monoclinic CaSr5O6 (space group #12) by vdW-DF3-opt2 → m_h* (harmonic average over directions) 0.844 m₀